First-principles data

formula, system, functional, remark, result
baddeleyite-type HfO2, "La_Hf-V_O complex, charge +1, on the O site with 3 Hf at 2.04 to 2.14 Å", DFT-r2SCAN, such values missed their lab check, "initial-state ΔE_B(O 1s), defective minus perfect crystal, for a single atom 3.0 Å from the defect centre (highest signed value of 3 site types there) 0.84 eV; initial-state O 1s core-level shift (CLS, binding-energy scale) from the perfect lattice for one atom in the shell 3.2 Å from the defect center, ranked 3rd of the shell's 3 site classes by decreasing value -0.12 eV; initial-state O 1s core-level shift (ΔBE) from pristine bulk for one atom in the shell 3.2 Å from the defect center, ranked 2nd of the shell's 3 site classes by decreasing value -0.05 eV; initial-state ΔE_B(O 1s), defective minus perfect crystal, for a single atom 3.2 Å from the defect centre (highest signed value of 3 site types there) 0.28 eV; O 1s XPS binding energy shift from the pristine host (initial-state approximation, one atom 3.9 Å away from the defect center) 0.28 eV; O 1s XPS binding energy shift from the pristine host (initial-state approximation, one atom 4.5 Å away from the defect center) 0.49 eV"
tetragonal GeO2, "Ga_Ge-V_O complex, charge +1", DFT-r2SCAN, such values missed their lab check, "O 1s XPS binding energy shift from the pristine host (initial-state approximation, one atom 1.8 Å away from the defect center) 0.58 eV; initial-state O 1s BE shift vs. the perfect crystal (avg. of 2 atoms, 2.1 Å from defect center) 0.06 eV; O 1s XPS binding energy shift from the pristine host (initial-state approximation, one atom 2.2 Å away from the defect center) -0.14 eV; Ge 2p XPS binding energy shift from the pristine host (initial-state approximation, one atom 2.5 Å away from the defect center) 0.73 eV; initial-state O 1s core-level shift (CLS, binding-energy scale) from the perfect lattice for one atom in the shell 2.9 Å from the defect center, ranked 3rd of the shell's 3 site classes by decreasing value -0.12 eV; ΔE_B(O 1s) relative to the perfect crystal (initial state, mean of 2 atoms 2.9 Å from the defect centre, 2nd highest value among 3 kinds of site there) 0.53 eV"